crystal; symmetry; functional; formation energy [eV/atom]
Cs2Sn2Te2Se; C2/m; r2SCAN+rVV10; -0.81
orthorhombic InPd5Pt6; Immm, no. 71; DFT-r2SCAN; -0.18
Zr3Ag2Zn; P4/mmm; DFT-r2SCAN; -0.09
tetragonal Bi2IO4Tb; P4/mmm, no. 123; DFT-r2SCAN; -2.10
cubic Al3Np; Pm-3m, no. 221; DFT-r2SCAN; -0.35
monoclinic ordered CuSe0.5S1.5; Pm, no. 6; DFT-r2SCAN; -0.16
CsCuZnSe2; Cmme; r2SCAN+rVV10; -0.85
hexagonal BW4Zr9; P6_3/mmc, no. 194; DFT-r2SCAN; -0.11
TiIr3Ga2; P4/mmm; DFT-r2SCAN; -0.66
Li3Cu2FeO6; C2/m; r2SCAN+U; -1.47
YAgTe2; R-3m; r2SCAN+rVV10; -0.93
orthorhombic NbSbSn; Fddd, no. 70; DFT-r2SCAN; -0.22